First-principles data

Task: estimate the SCAN result for LuMn₂Si₂ in I4/mmm.
Answer: magnetic moment 0.88 Bohr magnetons per atom

Task: estimate the PBEsol result for a sheet of Zn2PCl (remark: doubtful).
Answer: electron affinity 4.15 eV

Task: estimate the r2SCAN result for W₃Mn₃Pt₂ in P-6m2.
Answer: calculated E_gap 0.00 eV

Q: What does PBE give for tin disulfide in Fd-3m (biaxial ε∥ = +1.5%, (001) plane) (remark: doubtful)?
A: The hole effective mass (harmonic mean over directions) is 1.018 m_0.